Calculated properties

BaHgO2 (space group #182)
functional: r2SCAN with independent particles and HSE06's gap, at long wavelengths
independent-particle birefringence Δn in the long-wavelength limit: 0.176
long-wavelength refractive index (IPA): 2.00

Nb4CuSi (space group #124)
functional: r2SCAN
magnetic moment: 0.00 Bohr magnetons per atom

CaBeAl3 (space group #107)
functional: r2SCAN
ρ(300 K) for 8 nm × 8 nm wire from r2SCAN: 24.7 μΩ cm

Ca3Bi2 (space group #164), temperature: 300
functional: Boltzmann equation in r2SCAN
average κL at 300 K (BTE, r2SCAN): 1.85 W/(m·K)

SrGa2O4 (space group #227)
functional: a calculation of effective masses (r2SCAN on HSE06's structure, without spin-orbit coupling)
⟨mh*⟩: 3.80 m_e
electron density-of-states effective mass: 0.30 m_e
smallest principal value of the conduction-band effective mass tensor: 0.31 m_e
m*e along the heaviest axis: 0.31 m_e
vertical energy gap from the conduction band edge to the next band up: 3.55 eV
hole DOS mass: 10.57 m_e

SrYSn6 (space group #123), wavelength: 633, thickness: 10
functional: PBE, from the optical spectrum
Drude plasma energy ħω_p: 5.85 eV

LaCl (space group #194)
functional: phonons alone in PBEsol, at 300 K
electron MFP at 300 K: 11.6 nm

3R-CuAlO2
functional: r2SCAN
mass per unit volume: 5.14 g/cm³
formation energy with respect to competing phases: -30 meV per atom
cohesive energy per atom: 5.58 eV/atom
experiment: density = 5.104 g/cm³ (rhombohedral, X-ray)

RhPS4 (space group #12)
functional: HSE06
calculated bandgap: 1.99 eV

Ga2S (space group #164)
functional: r2SCAN+rVV10
average volume per atom: 18.4 Å³ per atom

TlI3 (space group #12), gap: HSE06, wavelength: 589, thickness: 500
functional: r2SCAN+rVV10
calculated Kane energy parameter of the lowest vertical band-to-band transition: 0.00 eV

LuH (space group #166)
functional: PBEsol
average volume per atom: 15.4 Å³ per atom

SrHF (space group #129)
functional: optB86b-vdW
E_form: -2.35 eV/atom

BaCdSbH (space group #31)
functional: HSE06
calculated bandgap: 1.37 eV

AgZn4Te4Br (space group #160)
functional: r2SCAN+rVV10
average volume per atom: 28.4 Å³ per atom

Pt3B2 (space group #167)
functional: LDA
reflectivity at 58.4 nm (TDDFT): 18.3 %
reflectivity at 30.4 nm (TDDFT): 2.49 %
inverse absorption coefficient α⁻¹ at 58.4 nm from time-dependent density functional theory: 5.5 nm
inverse absorption coefficient α⁻¹ at 30.4 nm from time-dependent density functional theory: 10.7 nm